[r2SCAN] Ba₄Co₄SiGe₃ (space group I4mm, No. 107), (001) plane strained biaxially by +1%, remaining dimensions unchanged: mean density of states in a window of roughly ±0.4 eV centred on EF = 0.716 states/eV per atom, strain energy per atom = 1.689 meV per atom, mean in-plane normal stress in the tension-positive convention = 1.027 GPa